Calculated properties

crystal; system; functional; remark; result
amorphous HfO2 with 6.7 OH per nm²; "Hf atom (in C12H33HfN4; bonded to 4 N, and to 2 O of the surface) of reacted Hf(NEtMe)4 (turned into C12H33HfN4 (with H from the slab, on O)), coverage 0.42 per nm²"; PBEsol ΔSCF on r2SCAN+rVV10 geometries; "not checked against measurements; one small patch, and a learned potential made the glass; other products may be lower; less sure for a transition metal in a compound"; Hf 4f7/2 binding energy shift relative to Hf bonded to 4 N in gas-phase Hf(NEtMe)4 -0.49 eV
clean AlN(10-10) slab; "C atom (bonded to O and Mo; C-O 1.14 Å, C-Mo 2.06 Å; one of 2 alike) of intact adsorbed Mo(CO)6, surface coverage 1.08 nm⁻²"; r2SCAN+rVV10; a bond of the surface opens; perpendicular height above the outermost heavy atom of the adsorbate-free substrate 4.5 angstrom
OH-terminated α-cristobalite SiO2(101) with 4.9 OH nm⁻² as single silanols; "reaction O-SnMe(NMe2)2* + NH3 → O-SnMe(NH2)(NMe2)* + HNMe2 (co-reactant's ligand exchange; following O-H* + SnMe(NMe2)3 → O-SnMe(NMe2)2* + HNMe2; the grafted Sn is bonded to one O of the surface), cell area 1.63 nm²"; RPBE//r2SCAN+rVV10; "r2SCAN+rVV10 missed its lab check on barriers; a barrierless path may exist"; "E_act (adsorbed reactants → TS) 0.89 eV; barrier height measured from the separated reactants 0.54 eV; reverse energy barrier from the product state before desorption 0.65 eV; overall energy barrier including desorption (largest rise from any state to a subsequent one) 0.89 eV"
monoclinic ZrO2; Nb dopant on a Zr site neighboring a La dopant on a Zr site, charge +1, spin 1/2, about C1 symmetry, nucleus: Nb with 7 O at 1.87 to 2.30 Å, part of the defect, 4.65 Å from the atom with the most spin; hybrid DFT (HSE06); a lower, rearranged state exists; ∫(ρ↑ − ρ↓) dV over the atom's Voronoi cell 0.000 electrons